At the r²SCAN+rVV10 level, monoclinic C₇H₃CdNO₄ [P2₁/c] shows a distance between the nearest carbon and hydrogen atoms of 1.08 angstrom, a distance between the nearest carbon and oxygen atoms of 1.24 angstrom, a distance between the nearest carbon and nitrogen atoms of 1.33 angstrom, a C–C nearest-neighbor distance of 1.38 angstrom and a distance between the nearest cadmium and oxygen atoms of 2.24 angstrom.

At the r²SCAN+U level, triclinic Fe₂Li₅Mn₃O₁₀ [P1̄] shows a distance between the nearest manganese and oxygen atoms of 1.89 angstrom, a distance between the nearest iron and oxygen atoms of 1.93 angstrom and a distance between the nearest lithium and oxygen atoms of 2.02 angstrom.

According to r2SCAN, triclinic Au₅LaS₄ [P1̄] has a distance between the nearest gold and sulfur atoms of 2.31 angstrom and a distance between the nearest lanthanum and sulfur atoms of 2.91 angstrom.

According to r2SCAN, tetragonal AuMoTi₂ [P4/mmm] has a distance between the nearest titanium and molybdenum atoms of 2.70 angstrom and a distance between the nearest titanium and gold atoms of 2.83 angstrom.

At the r2SCAN level, hexagonal AsBTa₂ [P6₃/mmc] shows a distance between the nearest tantalum and boron atoms of 2.28 angstrom and a distance between the nearest tantalum and arsenic atoms of 2.65 angstrom.

According to r2SCAN, orthorhombic H₂INa₃ [Immm] has a distance between the nearest sodium and hydrogen atoms of 2.31 angstrom and a distance between the nearest sodium and iodine atoms of 3.19 angstrom.

At the r²SCAN+U+rVV10 level, tetragonal Cl₂CuH₄O₄Pb₂ [P4mm] shows a distance between the nearest oxygen and hydrogen atoms of 0.97 angstrom, a distance between the nearest copper and oxygen atoms of 1.97 angstrom, a distance between the nearest hydrogen and chlorine atoms of 2.33 angstrom, a distance between the nearest lead and oxygen atoms of 2.45 angstrom and a distance between the nearest copper and chlorine atoms of 2.50 angstrom.

According to r2SCAN, triclinic In₃Mg₂Sn₂ [P1̄] has a distance between the nearest magnesium and tin atoms of 3.14 angstrom and an In–In nearest-neighbor distance of 3.16 angstrom.

According to r2SCAN, orthorhombic Ir₂Mo [Cmcm] has an Ir–Ir nearest-neighbor distance of 2.70 angstrom and a distance between the nearest molybdenum and iridium atoms of 2.71 angstrom.

According to r2SCAN, orthorhombic CuV₅ [Cmmm] has a V–V nearest-neighbor distance of 2.52 angstrom and a distance between the nearest vanadium and copper atoms of 2.60 angstrom.

According to r²SCAN+rVV10, monoclinic As₂InSe₃Y₆ [C2/m] has a distance between the nearest yttrium and arsenic atoms of 2.85 angstrom, a distance between the nearest yttrium and selenium atoms of 2.87 angstrom and a distance between the nearest yttrium and indium atoms of 2.96 angstrom.

At the r2SCAN level, orthorhombic NbRh₂ [Pnma] shows a distance between the nearest niobium and rhodium atoms of 2.67 angstrom.